compound	space group	case	theory	remark	result	measured
rubidium bismuth sulfide RbBiS₂	R3̄m	-	DFT (PBEsol)	doubtful	hole effective mass mh* harmonically averaged over directions 0.805 m_e	-
zinc-blende aluminium phosphide	F4̄3m	-1.5% biaxial strain in the (001) plane	DFT (PBEsol)	-	hole effective mass mh* harmonically averaged over directions 0.347 m_e; strain-induced change in total energy 3.733 meV per atom; average in-plane stress (tensile positive) -1.980 GPa	-
2H-SnS2	P-3m1	-	r2SCAN+D3(BJ)	-	hole effective mass mh* harmonically averaged over directions 0.832 m_e	-
lanthanum scandium oxide (LaScO₃)	P6̄m2	-	DFT (PBEsol)	-	hole effective mass mh* harmonically averaged over directions 1.489 m_e; isotropic shear modulus μ (Hill approximation) 37.38 GPa; E_Hill 101.3 GPa; single-crystal elastic constant C11 157.1 GPa; single-crystal elastic constant C12 103.9 GPa	-
ZnSiN2	R-3m	-1.6% biaxial strain in the (0001) plane	DFT (PBE)	-	hole effective mass mh* harmonically averaged over directions 0.669 m_e; strain-induced change in total energy 8.957 meV per atom; average in-plane stress (tensile positive) -10.29 GPa	-
layered perovskite distrontium titanate	-	-2% biaxial strain in the (001) plane	DFT (PBEsol)	-	hole effective mass mh* harmonically averaged over directions 1.370 m_e; strain-induced change in total energy 10.40 meV per atom; average in-plane stress (tensile positive) -6.239 GPa	-
BGaAl2N4	I-4	-	DFT (PBEsol)	-	hole effective mass mh* harmonically averaged over directions 0.616 m_e; isotropic shear modulus μ (Hill approximation) 144.5 GPa; E_Hill 358.7 GPa; single-crystal elastic constant C11 358.1 GPa; single-crystal elastic constant C12 162.3 GPa	-
zinc telluride (ZnTe)	F4̄3m	-1% biaxial strain in the (001) plane	LAK	-	hole effective mass mh* harmonically averaged over directions 0.237 m_e; strain-induced change in total energy 2.151 meV per atom; average in-plane stress (tensile positive) -1.064 GPa	unstrained ZnTe (zincblende, F-43m): hole mass = 0.6 m_e